DFT results

Compound; Symmetry; Theory; Remark; Alloy formation enthalpy from the P4/nmm parent compounds Bi2OS2 and Sb2OS2 [meV/atom]
Bi3Sb5O4S8; Imm2; DFT-LDA; doubtful: it includes the strain energy of another functional's geometry; -7.404